DFT results

Crystal  Space group  System  Theory  Result
Mo  Im-3m, no. 229  Cl_Mo + H_i defect complex, 108-site supercell, pair distance 2.20 Å, no shared host neighbors, H coordinated to 3 Mo  DFT-r2SCAN  change in the relaxation volume on pairing 0.4 Å³; largest displacement of a host atom 0.09 Å; Bader charge of Cl -0.79 e; shortest Cl-Mo distance 2.42 Å; displacement of Cl off the lattice site 0.69 Å; Bader charge of H -0.43 e
Ru  P6_3/mmc, no. 194  interstitial carbon atom paired with a substitutional phosphorus atom on the ruthenium site, cell with 96 lattice sites, defect–defect distance 4.55 Å, 1 bridging host atom, C 6-fold coordinated to Ru  DFT-r2SCAN  change in the relaxation volume on pairing -0.2 Å³; largest displacement of a host atom 0.20 Å; Bader charge of C -0.83 e; shortest C-Ru distance 1.97 Å; Bader charge of P -0.34 e; shortest P-Ru distance 2.53 Å